DFT results

V4NiSn in P4/mcc, tetragonal was studied in DFT (PBE), where its V/N equals 15.0 Å3/atom.
Within GFN1-xTB (tight binding), CSi7 in P-43m, cubic is found to have a V/N of 18.9 Å3/atom.
Within DFT (PBEsol), NaMnH3 in Pm-3m, cubic (remark: not the ground state) is found to have a V/N of 10.1 Å3/atom.
Na4IrO4 in I4/m, tetragonal (uniaxial strain ∥ [110]: -1.2%) was studied in SevenNet-0 (machine-learned potential), where its V/N equals 14.1 Å3/atom.